Simulation summary

| Crystal | Symmetry | Functional | r2SCAN high-frequency relative permittivity |
|---|---|---|---|
| orthorhombic Mg₃Ti₂O₇ | Cmc2₁, #36 | r2SCAN meta-GGA | 4.68 |
| rhombohedral LuAuO₂ | R3̄m, #166 | r2SCAN meta-GGA | 5.45 |
| h-yttrium indate | - | r2SCAN meta-GGA | 4.05 |
| stannite Cu2CdSiTe4 | I-42m | r2SCAN meta-GGA | 10.82 |
| half-Heusler TiPdSn | - | r2SCAN meta-GGA | 21.50 |
| rhombohedral Mg₃TeO₆ (magnesium orthotellurate) | R3̄, #148 | r2SCAN meta-GGA | 3.11 |
| tetragonal Cu₂MgGeTe₄ | I4̄, #82 | r2SCAN meta-GGA | 14.13 |
| orthorhombic Mg₃CrN₄ | Pmn2₁, #31 | r2SCAN meta-GGA | 5.43 |
| tetragonal AuInSe₂ | I4̄2m, #121 | r2SCAN meta-GGA | 6.56 |
| rhombohedral HfH₂Te | R3m, #160 | r2SCAN meta-GGA | 17.29 |
| monoclinic Tl₂WO₄ (thallous tungstate) | C2, #5 | r2SCAN meta-GGA | 4.27 |
| tetragonal BeSO₄ (anhydrous beryllium sulfate) | I4̄, #82 | r2SCAN meta-GGA | 2.34 |
| Ce2ThO6 | Immm | r2SCAN meta-GGA | 6.16 |
| trigonal GaGeTe₃ | P3̄1m, #162 | r2SCAN meta-GGA | 13.93 |
| tetragonal LaZnPO | P4/nmm, #129 | r2SCAN meta-GGA | 8.22 |
| rhombohedral ordered Mg₀.₈Cd₀.₂Se | R3m, #160 | r2SCAN meta-GGA | 4.61 |
| monoclinic Ca₂ZrO₄ | C2/m, #12 | r2SCAN meta-GGA | 3.44 |
| tetragonal Al₂GeSe | I4̄2d, #122 | r2SCAN meta-GGA | 9.22 |
| monoclinic ordered Sc₀.₁₂₅Al₀.₈₇₅N | Cm, #8 | r2SCAN meta-GGA | 4.52 |
| triclinic Cu₂ZnSiTeS₃ | P1, #1 | r2SCAN meta-GGA | 7.79 |
| KMgH3 | Pm-3m | r2SCAN meta-GGA | 3.29 |
| calcium-ferrite-type CaGa₂O₄ | - | r2SCAN meta-GGA | 3.97 |
| triclinic Mg₄ZrN₄ | P1̄, #2 | r2SCAN meta-GGA | 5.50 |
| tetragonal Mg₂ZnN₂ | I4/mmm, #139 | r2SCAN meta-GGA | 6.22 |